Calculated properties

formula  symmetry  theory  calculated band gap E_g [eV]
Mg2AsBr  I-42d, no. 122  HSE  2.26